| crystal | symmetry | system | theory | LDA energy relative to the mixture of competing phases [meV/atom] |
|---|---|---|---|---|
| Ta₇Co₆ | #166 | compare: mixture | LDA against the same mixture relaxed again | -159 |
| Lu7Nb8VC16 | P-1 | compare: mixture | LDA against the same mixture relaxed again | 33 |
| Ta₂CuGa₃ | #194 | compare: mixture | LDA against the same mixture relaxed again | -16 |
| Li₈Ag₅ gamma-brass | - | compare: mixture | LDA against the same mixture relaxed again | -6 |
| WSi | #129 | compare: mixture | LDA against the same mixture relaxed again | -3 |
| CaCu₉Ga₂ | #141 | compare: mixture | LDA against the same mixture relaxed again | 22 |
| Zr₈SnSi₇ | #2 | compare: mixture | LDA against the same mixture relaxed again | 50 |